Calculated properties

Calculations on orthorhombic MoAg in Cmmm, #65 with RPBE yield a N(E) within ~0.2 eV of E$_{F}$ of 0.714 states/eV per atom and an average band velocity magnitude at E$_{F}$ of 5.483 10⁵ m/s.

With SevenNet-0 (machine-learned potential), we obtain for cubic Pt$_{2}$BeGa in Fm-3m, #225 (remark: without LO-TO splitting) a top zone-centre optical mode of 138 cm^-1.

With r2SCAN meta-GGA, we obtain for monoclinic CoNiGe$_{2}$ in P2$_{1}$, #4 (in the unit cell of CoPdGe$_{2}$) a N(E) within ~0.2 eV of E$_{F}$ of 0.512 states/eV per atom.

Calculations on rhombohedral SiC$_{3}$ in R3m, #160 (biaxial ε$_{∥}$ = -0.75%, (0001) plane) with PBE0@PBE yield a computed lowest direct bandgap of 4.768 eV.

With r2SCAN meta-GGA, we obtain for rutile WO2 in P42/mnm (remark: doubtful: it includes the strain energy of another functional's geometry) an E − E(P63/mmc) of 46.48 meV atom⁻¹.

Calculations on cubic ordered Sn$_{0.5}$Ge$_{0.5}$ in F-43m, #216 with PET-MAD-S 1.6 (machine-learned potential) yield a formation energy from the elements of 0.02 eV per atom.

With r2SCAN meta-GGA, we obtain for cubic BaSrTi$_{2}$O$_{6}$ in Fm-3m, #225 (biaxial ε$_{∥}$ = +1.5%, (001) plane) an energy difference ΔE with respect to the unstrained lattice of 5.744 meV atom⁻¹ and a mean in-plane stress σ$_{∥}$ (positive = tensile) of 5.111 GPa.

Calculations on tetragonal Sr2SnRuO6 in No. 123 with HSE06 hybrid DFT yield a magnetization M of 0.20 μB per atom.

Calculations on GeF2 in P42/mnm with PET-MAD-S 1.6 (machine-learned potential) (remark: doubtful: it includes the strain energy of another functional's geometry) yield an E − E(Pnma) of 222.7 meV atom⁻¹.

Calculations on tetragonal NaReO$_{4}$ in I4$_{1}$/amd, #141 with DFT (PBEsol) yield a directionally averaged hole effective mass (harmonic mean) of 2.845 m₀, an elastic stiffness constant C$_{11}$ of 39.59 GPa, an elastic stiffness constant C$_{12}$ of 8.29 GPa, an elastic stiffness constant C$_{13}$ of 30.57 GPa and an elastic stiffness constant C$_{33}$ of 46.70 GPa.

With DFT (PBE), we obtain for monoclinic InGaS$_{3}$ in C2/m, #12 (biaxial ε$_{∥}$ = +1%, (100) plane) (remark: doubtful) a directionally averaged hole effective mass (harmonic mean) of 1.184 m₀.

Experimentally, unstrained Cu2HgGeS4 (high-temperature orthorhombic, Pmn21) has a band gap of 1.6 eV. With optB88-vdW, we obtain for stannite Cu$_{2}$HgGeS$_{4}$ in I-42m, #121 (biaxial ε$_{∥}$ = +0.75%, (001) plane) a computed E$_{gap}$ of 0.00 eV.